Simulation summary

When the (0001) surface of β-Si3N4 at initial F and NH coverages of 6.0 and 6.0 nm⁻², respectively, after substitution of 3 F for each of 1.3 N atoms per nm² (cell area 1.50 nm²) is calculated with r2SCAN+rVV10 (remark: a rebuilt layer, which a real surface needn't reach), the VBM of the upper half of the slab vs. vacuum is -6.70 eV and the LUMO level of the upper half of the slab relative to vacuum is -1.25 eV.